Simulation summary

| crystal | space group | system | lab value | method | remark | result |
|---|---|---|---|---|---|---|
| Al4SeS3 | P3m1, No. 156 | - | - | r²SCAN+D3(BJ) | - | calculated largest Eg near the Fermi energy 1.603 eV; calculated highest occupied to lowest unoccupied eigenvalue gap 1.603 eV |
| MnFeCo2B2 | Fmm2 | - | - | r²SCAN | - | magnetic moment 1.14 Bohr magnetons per atom |
| InSbSeTe2 | R3m, No. 160 | two-dimensional crystal, 1-layer slab | - | PBE+D3(BJ) | - | E_form -0.13 eV per atom |
| cesium hexafluorohafnate | P-3, No. 147 | neutral missing fluorine atom (v_F), 27-atom cell, chemical potentials of the pure elements | - | GGA-PBEsol | - | ΔEf 6.57 eV |
| α-molybdenum trioxide | - | - | - | vdW-DF-cx | - | conduction-band effective mass 0.91 m₀ |
| GaInSe2 | Cm, No. 8 | - | - | PBE+D3(BJ) | - | volume per atom 24.6 Å3/atom |
| Al2CS | R3m, No. 160 | nitrogen on the carbon site (N_C), 1/16 substitution | - | GGA-PBE | - | unit cell dimension a 3.447 Å; length of lattice vector c 18.18 Å; ⟨d⟩ from the doped site to its 4 NNs 2.003 Å; relative change in volume per atom -0.810 % |
| BST50 | Amm2, No. 38 | - | - | GGA-PBE | - | E_form -3.14 eV per atom |
| Si2CGe (11-20) surface | P3m1, No. 156 | 5.3 Å slab | - | optB86b-vdW | - | WF 5.25 eV |
| MgCdZn2O4 | Pm | - | - | LDA | - | isotropic shear modulus μ (Hill approximation) 32.54 GPa; Hill-averaged Young's modulus 90.34 GPa |
| AuCuSn2 | P-3m1 | (11-20) surface, 4.2 Å film | - | GGA-PBEsol | - | WF 4.53 eV |
| magnesium oxide (001) surface | Fm-3m, No. 225 | 4.2 Å slab | bulk MgO (Fm-3m): band gap 7.83 eV | HSE | - | calculated direct band gap 4.682 eV |
| ZnMgO2 (11-20) surface | P3m1, No. 156 | 4.9 Å slab | - | GGA-PBE | - | ionization potential 5.69 eV |
| LaPtGe | I41md | (110) surface, 4.5 Å film | - | GGA-PBE | doubtful: it includes the strain energy of another functional's geometry | surface energy per unit area 0.99 J m-2 |
| L12 Pt3Fe | Pm-3m | (111) surface, 4.5 Å film | - | GGA-PBEsol | not the ground state | magnetic moment 1.02 Bohr magnetons per atom |
| TiIrSi2 | P21/m | (010) surface, 8.0 Å film | - | GGA-PBEsol | - | surface energy per unit area 1.56 J m-2 |